When Ge–O bond rupture upon OH⁻ attack on the Ge-silicate model compound GeF3-OSi(OH)3 in aqueous media (3 additional explicit H₂O, etchant at 1 mol L⁻¹, associative reaction path) is calculated with PBE0-D3(BJ)/SMD//B3LYP-D4 (remark: this method missed its lab check; no saddle was found, so a constrained structure stands in for it), the Gibbs energy of the first transition state relative to the separated reactants (Ge-O forms, 25 °C) is -19.6 kJ/mol. We ran DLPNO-CCSD(T)/CBS//B3LYP-D4 plus ωB97M-V/SMD solvation on the oxidation of the Si–H bond in the silicon cluster model Si(SiH3)3–H by HO2⁻ in aqueous solution (+1 explicit H2O, [etchant] = 1 M, multi-step oxidation mechanism) (remark: this method missed its lab check; in ωB97M-V/SMD it lies below a neighboring minimum, so is no barrier from that side; with so few waters the separated reactants lie too high, so the etchant seems too reactive) and found that its Gibbs energy of the first transition state relative to the separated reactants (Si-O forms, 25 °C) is 32.6 kJ/mol. We ran ωB97M-V/C-PCM//B3LYP-D4 on aqueous Si-Ge scission with HF as the etching species (SiF3-Ge(GeH3)3 cluster for SiGe) (3 additional explicit H₂O, etchant at 1 mol L⁻¹, associative reaction path) (remark: this method missed its lab check; in ωB97M-V/SMD it lies below a neighboring minimum, so is no barrier from that side) and found that its Gibbs energy of the first transition state relative to the separated reactants (Si-F forms and H transfer, 25 °C) is 41.7 kJ/mol. We ran ωB97M-V/C-PCM//B3LYP-D4 on the cleavage of the Sn–O bond in the tin-oxo resist model cluster Sn(CH3)2(OH)-OSn(OH)2CH3 by aqueous HCl (3 additional explicit water molecules, 1 M preassociated etchant, incoming ligand binds to the metal first) (remark: this method missed its lab check; the vibrations don't confirm a saddle; includes the metal's uptake of water; the metal may hold too few waters; forms with a further bridge, which can be much lower, were left out) and found that its Gibbs energy of the first transition state relative to the separated reactants (Sn-Cl forms, 25 °C) is -42.8 kJ/mol.